Calculated properties

tetragonal YRu2GeSi (I4mm, No. 107) was studied in PBEsol+SOC, where its density of states within about 0.2 eV of the Fermi level equals 0.544 states/eV per atom.